First-principles data

rhombohedral germanium triphosphide (GeP<sub>3</sub>) [R-3m, no. 166], r2SCAN structure
functional: r2SCAN + spin-orbit coupling + Boltzmann transport with a constant relaxation time
remark: the same calculation in r2SCAN missed its lab check on Hall coefficients for a constant mean free path
weak-field ordinary Hall coefficient at 295 K with the magnetic field along the a axis: -5.39 ×10⁻¹⁰ m³/C
low-field ordinary Hall coefficient R<sub>H</sub> at 295 K for B ∥ c: -4.60 ×10⁻¹⁰ m³/C
ordinary Hall effect (OHE) coefficient averaged over orientations at 295 K (weak field, negative for electrons): -5.13 ×10⁻¹⁰ m³/C

tetragonal Ba-Zn-Sn compound BaZn<sub>2</sub>Sn<sub>2</sub> [P4/nmm, no. 129], r2SCAN structure
functional: HSE06 + Boltzmann transport with a constant mean free path
remark: the same calculation in r2SCAN missed its lab check; may not be converged; so anisotropic that a polycrystal's value can lie far from the mean
weak-field ordinary Hall coefficient at 295 K with the magnetic field along the a axis: 14.6 ×10⁻¹⁰ m³/C
low-field ordinary Hall coefficient R<sub>H</sub> at 295 K for B ∥ c: 0.262 ×10⁻¹⁰ m³/C
ordinary Hall effect (OHE) coefficient averaged over orientations at 295 K (weak field, negative for electrons): 9.84 ×10⁻¹⁰ m³/C

orthorhombic Ba-Ag compound BaAg [Pnma, no. 62], r2SCAN structure, axes b < c < a
functional: HSE06 + Boltzmann transport with a constant relaxation time
remark: the same calculation in r2SCAN missed its lab check on Hall coefficients for a constant mean free path; the mean Hall coefficient's sign depends on the scattering that is assumed
weak-field ordinary Hall coefficient at 295 K with the magnetic field along the a axis: 5.06 ×10⁻¹⁰ m³/C
295 K ordinary Hall coeff. (low field, B along b, − for electrons, + for holes): -10.2 ×10⁻¹⁰ m³/C
low-field ordinary Hall coefficient R<sub>H</sub> at 295 K for B ∥ c: 6.29 ×10⁻¹⁰ m³/C
ordinary Hall effect (OHE) coefficient averaged over orientations at 295 K (weak field, negative for electrons): 0.398 ×10⁻¹⁰ m³/C

TiFe [Pm-3m]
functional: PBEsol + Boltzmann transport with electron-phonon scattering
remark: the same calculation in r2SCAN missed its lab check on Hall coefficients for a constant mean free path
ordinary low-field Hall coefficient R<sub>H</sub> at 295 K (negative for electrons): 10.9 ×10⁻¹⁰ m³/C
295 K carrier Hall mobility (phonon scattering only): 150 cm² V⁻¹ s⁻¹

B33 nitinol [Cmcm, no. 63], r2SCAN structure, axes a < c < b
functional: r2SCAN + Boltzmann transport with a constant mean free path
remark: this method missed its lab check; the bands' parts of the mean Hall coefficient nearly cancel, so unequal scattering could change even its sign
weak-field ordinary Hall coefficient at 295 K with the magnetic field along the a axis: -4.14 ×10⁻¹⁰ m³/C
295 K ordinary Hall coeff. (low field, B along b, − for electrons, + for holes): 2.77 ×10⁻¹⁰ m³/C
low-field ordinary Hall coefficient R<sub>H</sub> at 295 K for B ∥ c: -3.85 ×10⁻¹⁰ m³/C
ordinary Hall effect (OHE) coefficient averaged over orientations at 295 K (weak field, negative for electrons): -1.74 ×10⁻¹⁰ m³/C

OsGe2 [C2/m], r2SCAN structure, axes b < c < a
functional: r2SCAN + spin-orbit coupling + Boltzmann transport with a constant relaxation time
remark: the same calculation in r2SCAN missed its lab check on Hall coefficients for a constant mean free path; its Fermi surface is small, so slight doping could change this greatly; it has a gap, or nearly one, in some functional, so may be no metal; a component's sign depends on the scattering that is assumed; so anisotropic that a polycrystal's value can lie far from the mean
ordinary Hall effect (OHE) coefficient averaged over orientations at 295 K (weak field, negative for electrons): 47.7 ×10⁻¹⁰ m³/C

ScAgGe [P-62m], r2SCAN structure
functional: HSE06 + Boltzmann transport with a constant mean free path
remark: the same calculation in r2SCAN missed its lab check; the mean Hall coefficient's sign depends on the scattering that is assumed; so anisotropic that a polycrystal's value can lie far from the mean
weak-field ordinary Hall coefficient at 295 K with the magnetic field along the a axis: -54.2 ×10⁻¹⁰ m³/C
low-field ordinary Hall coefficient R<sub>H</sub> at 295 K for B ∥ c: 61.9 ×10⁻¹⁰ m³/C
ordinary Hall effect (OHE) coefficient averaged over orientations at 295 K (weak field, negative for electrons): -15.5 ×10⁻¹⁰ m³/C

Zr2Cd [I4/mmm], r2SCAN structure
functional: r2SCAN + Boltzmann transport with a constant relaxation time
remark: this method missed its lab check on Hall coefficients for a constant mean free path; a component's sign depends on the scattering that is assumed
weak-field ordinary Hall coefficient at 295 K with the magnetic field along the a axis: 6.77 ×10⁻¹⁰ m³/C
low-field ordinary Hall coefficient R<sub>H</sub> at 295 K for B ∥ c: -0.804 ×10⁻¹⁰ m³/C
ordinary Hall effect (OHE) coefficient averaged over orientations at 295 K (weak field, negative for electrons): 4.25 ×10⁻¹⁰ m³/C

tetragonal barium rhodium germanide (Ba<sub>3</sub>Rh<sub>4</sub>Ge<sub>16</sub>) [I4/mmm, no. 139], r2SCAN structure
functional: PBEsol + Boltzmann transport with a constant mean free path
remark: the same calculation in r2SCAN missed its lab check
weak-field ordinary Hall coefficient at 295 K with the magnetic field along the a axis: -2.34 ×10⁻¹⁰ m³/C
low-field ordinary Hall coefficient R<sub>H</sub> at 295 K for B ∥ c: 1.73 ×10⁻¹⁰ m³/C
ordinary Hall effect (OHE) coefficient averaged over orientations at 295 K (weak field, negative for electrons): -0.981 ×10⁻¹⁰ m³/C

K2Mg5Sn3 [I4/mmm], r2SCAN structure
functional: HSE06 + Boltzmann transport with a constant relaxation time
remark: the same calculation in r2SCAN missed its lab check on Hall coefficients for a constant mean free path; a component's sign depends on the scattering that is assumed; so anisotropic that a polycrystal's value can lie far from the mean
weak-field ordinary Hall coefficient at 295 K with the magnetic field along the a axis: -10.4 ×10⁻¹⁰ m³/C
low-field ordinary Hall coefficient R<sub>H</sub> at 295 K for B ∥ c: 55.5 ×10⁻¹⁰ m³/C
ordinary Hall effect (OHE) coefficient averaged over orientations at 295 K (weak field, negative for electrons): 11.6 ×10⁻¹⁰ m³/C

Cu3Au-type PbPd<sub>3</sub>, r2SCAN structure
functional: r2SCAN + spin-orbit coupling + Boltzmann transport with a constant relaxation time
remark: the same calculation in r2SCAN missed its lab check on Hall coefficients for a constant mean free path
ordinary low-field Hall coefficient R<sub>H</sub> at 295 K (negative for electrons): 85.7 ×10⁻¹⁰ m³/C

orthorhombic tantalum platinum telluride (TaPtTe<sub>5</sub>) [Cmcm, no. 63], r2SCAN structure, axes a < b < c
functional: LAK + Boltzmann transport with a constant relaxation time
remark: the same calculation in r2SCAN missed its lab check on Hall coefficients for a constant mean free path; without dispersion, so weakly bound layers or chains may lie too far apart; so anisotropic that a polycrystal's value can lie far from the mean; numerically unsure, as it hardly conducts in one direction
weak-field ordinary Hall coefficient at 295 K with the magnetic field along the a axis: 24.3 ×10⁻¹⁰ m³/C
295 K ordinary Hall coeff. (low field, B along b, − for electrons, + for holes): 4.28 ×10⁻¹⁰ m³/C
low-field ordinary Hall coefficient R<sub>H</sub> at 295 K for B ∥ c: 5.34 ×10⁻¹⁰ m³/C
ordinary Hall effect (OHE) coefficient averaged over orientations at 295 K (weak field, negative for electrons): 11.3 ×10⁻¹⁰ m³/C

orthorhombic Ca-Au compound CaAu<sub>2</sub> [Imma, no. 74], r2SCAN structure, axes a < b < c
functional: PBEsol + Boltzmann transport with a constant relaxation time
remark: the same calculation in r2SCAN missed its lab check on Hall coefficients for a constant mean free path
weak-field ordinary Hall coefficient at 295 K with the magnetic field along the a axis: -4.22 ×10⁻¹⁰ m³/C
295 K ordinary Hall coeff. (low field, B along b, − for electrons, + for holes): -1.61 ×10⁻¹⁰ m³/C
low-field ordinary Hall coefficient R<sub>H</sub> at 295 K for B ∥ c: -2.27 ×10⁻¹⁰ m³/C
ordinary Hall effect (OHE) coefficient averaged over orientations at 295 K (weak field, negative for electrons): -2.70 ×10⁻¹⁰ m³/C

ZrSb [P213], r2SCAN structure
functional: LAK + Boltzmann transport with a constant mean free path
remark: the same calculation in r2SCAN missed its lab check; the mean Hall coefficient's sign depends on the scattering that is assumed
ordinary low-field Hall coefficient R<sub>H</sub> at 295 K (negative for electrons): 0.965 ×10⁻¹⁰ m³/C

Rh3Se8 [R-3], r2SCAN structure
functional: r2SCAN + spin-orbit coupling + Boltzmann transport with a constant relaxation time
remark: the same calculation in r2SCAN missed its lab check on Hall coefficients for a constant mean free path; so anisotropic that a polycrystal's value can lie far from the mean
weak-field ordinary Hall coefficient at 295 K with the magnetic field along the a axis: -4.63 ×10⁻¹⁰ m³/C
low-field ordinary Hall coefficient R<sub>H</sub> at 295 K for B ∥ c: -12.3 ×10⁻¹⁰ m³/C
ordinary Hall effect (OHE) coefficient averaged over orientations at 295 K (weak field, negative for electrons): -7.19 ×10⁻¹⁰ m³/C

tetragonal Ni-Ga compound NiGa<sub>5</sub> [I4/mcm, no. 140], r2SCAN structure
functional: HSE06 + Boltzmann transport with a constant mean free path
remark: the same calculation in r2SCAN missed its lab check; the mean Hall coefficient's sign depends on the scattering that is assumed; so anisotropic that a polycrystal's value can lie far from the mean
weak-field ordinary Hall coefficient at 295 K with the magnetic field along the a axis: -0.235 ×10⁻¹⁰ m³/C
low-field ordinary Hall coefficient R<sub>H</sub> at 295 K for B ∥ c: -5.70 ×10⁻¹⁰ m³/C
ordinary Hall effect (OHE) coefficient averaged over orientations at 295 K (weak field, negative for electrons): -2.06 ×10⁻¹⁰ m³/C

Hf4NiP [P4/mcc], r2SCAN structure
functional: PBEsol + Boltzmann transport with a constant mean free path
remark: the same calculation in r2SCAN missed its lab check; a component's sign depends on the scattering that is assumed
weak-field ordinary Hall coefficient at 295 K with the magnetic field along the a axis: 2.12 ×10⁻¹⁰ m³/C
low-field ordinary Hall coefficient R<sub>H</sub> at 295 K for B ∥ c: -0.408 ×10⁻¹⁰ m³/C
ordinary Hall effect (OHE) coefficient averaged over orientations at 295 K (weak field, negative for electrons): 1.27 ×10⁻¹⁰ m³/C

tetragonal Rh-Ga compound RhGa<sub>3</sub> [P4<sub>2</sub>/mnm, no. 136], r2SCAN structure
functional: HSE06 + Boltzmann transport with a constant mean free path
remark: the same calculation in r2SCAN missed its lab check; a component's sign depends on the scattering that is assumed
weak-field ordinary Hall coefficient at 295 K with the magnetic field along the a axis: 8.04 ×10⁻¹⁰ m³/C
low-field ordinary Hall coefficient R<sub>H</sub> at 295 K for B ∥ c: -26.2 ×10⁻¹⁰ m³/C
ordinary Hall effect (OHE) coefficient averaged over orientations at 295 K (weak field, negative for electrons): -3.36 ×10⁻¹⁰ m³/C

LiRh2Ge [Fm-3m], r2SCAN structure
functional: LAK + Boltzmann transport with a constant relaxation time
remark: the same calculation in r2SCAN missed its lab check on Hall coefficients for a constant mean free path
ordinary low-field Hall coefficient R<sub>H</sub> at 295 K (negative for electrons): 2.41 ×10⁻¹⁰ m³/C

Heusler GaHfNi<sub>2</sub>, r2SCAN structure
functional: HSE06 + Boltzmann transport with a constant relaxation time
remark: the same calculation in r2SCAN missed its lab check on Hall coefficients for a constant mean free path; the mean Hall coefficient's sign depends on the scattering that is assumed
ordinary low-field Hall coefficient R<sub>H</sub> at 295 K (negative for electrons): 1.48 ×10⁻¹⁰ m³/C

tetragonal trinickel phosphide (Ni<sub>3</sub>P) [I-4, no. 82], r2SCAN structure
functional: PBEsol + Boltzmann transport with a constant relaxation time
remark: the same calculation in r2SCAN missed its lab check on Hall coefficients for a constant mean free path; so anisotropic that a polycrystal's value can lie far from the mean
weak-field ordinary Hall coefficient at 295 K with the magnetic field along the a axis: -0.460 ×10⁻¹⁰ m³/C
low-field ordinary Hall coefficient R<sub>H</sub> at 295 K for B ∥ c: 7.52 ×10⁻¹⁰ m³/C
ordinary Hall effect (OHE) coefficient averaged over orientations at 295 K (weak field, negative for electrons): 2.20 ×10⁻¹⁰ m³/C

BaIr2In9 [P6/mmm], r2SCAN structure
functional: PBEsol + Boltzmann transport with a constant relaxation time
remark: the same calculation in r2SCAN missed its lab check on Hall coefficients for a constant mean free path
weak-field ordinary Hall coefficient at 295 K with the magnetic field along the a axis: 12.8 ×10⁻¹⁰ m³/C
low-field ordinary Hall coefficient R<sub>H</sub> at 295 K for B ∥ c: 17.1 ×10⁻¹⁰ m³/C
ordinary Hall effect (OHE) coefficient averaged over orientations at 295 K (weak field, negative for electrons): 14.3 ×10⁻¹⁰ m³/C

orthorhombic La-Zn compound LaZn<sub>2</sub> [Imma, no. 74], r2SCAN structure, axes a < c < b
functional: LAK + Boltzmann transport with a constant relaxation time
remark: the same calculation in r2SCAN missed its lab check on Hall coefficients for a constant mean free path
weak-field ordinary Hall coefficient at 295 K with the magnetic field along the a axis: 0.207 ×10⁻¹⁰ m³/C
295 K ordinary Hall coeff. (low field, B along b, − for electrons, + for holes): -0.636 ×10⁻¹⁰ m³/C
low-field ordinary Hall coefficient R<sub>H</sub> at 295 K for B ∥ c: 3.90 ×10⁻¹⁰ m³/C
ordinary Hall effect (OHE) coefficient averaged over orientations at 295 K (weak field, negative for electrons): 1.16 ×10⁻¹⁰ m³/C

shandite Sn<sub>2</sub>Ni<sub>3</sub>S<sub>2</sub>, r2SCAN structure
functional: HSE06 + Boltzmann transport with a constant relaxation time
remark: the same calculation in r2SCAN missed its lab check on Hall coefficients for a constant mean free path
weak-field ordinary Hall coefficient at 295 K with the magnetic field along the a axis: -4.56 ×10⁻¹⁰ m³/C
low-field ordinary Hall coefficient R<sub>H</sub> at 295 K for B ∥ c: -6.62 ×10⁻¹⁰ m³/C
ordinary Hall effect (OHE) coefficient averaged over orientations at 295 K (weak field, negative for electrons): -5.25 ×10⁻¹⁰ m³/C